First-principles data

interstitial H in amorphous In-Ga-Zn oxide (In:Ga:Zn = 5:1:6), 162-atom sample no. 6 / r2SCAN (remark: a learned potential made the glass; the activation energy is too high, to judge by measurements) / long-range migration barrier from the deepest site (charge +1) 0.94 eV
interstitial H in a non-crystalline In-Sn-Zn mixed oxide (In:Sn:Zn = 4:1:1 by moles of metal), 150-atom supercell, sample 6 / HSE06 (remark: a learned potential made the glass; the activation energy is too high, to judge by measurements on In-Ga-Zn oxides) / long-range migration barrier from the deepest site (charge +1) 1.58 eV
interstitial H in a non-crystalline In-Ga-Mg mixed oxide (In:Ga:Mg = 1:1:1 by moles of metal), 154-atom supercell, sample 2 / r2SCAN (remark: a learned potential made the glass; the activation energy is too high, to judge by measurements on In-Ga-Zn oxides) / long-range migration barrier from the deepest site (charge +1) 1.03 eV
interstitial H in a non-crystalline In-Ga-Zn mixed oxide (In:Ga:Zn = 3:2:1 by moles of metal), 174-atom supercell, sample 1 / HSE06 (remark: a learned potential made the glass; the activation energy is too high, to judge by measurements) / long-range migration barrier from the deepest site (charge +1) 1.21 eV
H interstitial in an amorphous In-Ti mixed oxide (In:Ti = 5:1 by moles of metal), 155-atom supercell, sample 2 / HISS (remark: a learned potential made the glass; the activation energy is too high, to judge by measurements on In-Ga-Zn oxides) / long-range migration barrier from the deepest site (charge +1) 1.64 eV